GaSb, Be dopant on a Ga site, charge-state-specific ground-state geometry by r2SCAN (remark: not checked against measurements) -> elastic dipole P at charge -1, Fermi level at the valence band maximum, with Pij = P δij (positive for expansion of the host) -5.4 eV
InP, Nb dopant on an In site, charge-state-specific ground-state geometry by HSE06 -> isotropic elastic dipole in charge state 0 (positive for lattice expansion) -1.5 eV
zinc-blende ZnS (F-43m), interstitial Co, in the lowest form on its migration path by HSE06 (remark: not checked against measurements) -> elastic dipole P at charge +1, Fermi level at the valence band maximum, with Pij = P δij (positive for expansion of the host) 3.9 eV